DFT results

crystal & case & functional & remark & E$_m$ of the easiest single hop [eV] & solution energy at the saddle point of the lowest-barrier hop, relative to bulk Pd [eV] \\
\hline
Pd atom inserted into amorphous Ru$_{46}$W$_{28}$N$_{26}$ & relaxed from the largest voids, mean over sites & RPBE on r2SCAN geometries & the same calculation in r2SCAN missed its lab check; a learned potential made the glass; the glass settled further at some sites; single hops understate the barrier to diffusion & 1.38 & 1.94 \\